First-principles data

Task: estimate the DFT-PBEsol result for cubic BaAlBr6 [Fm-3m] (pressurized to 6 GPa).
Answer: cell volume per atom 36.6 A^3/atom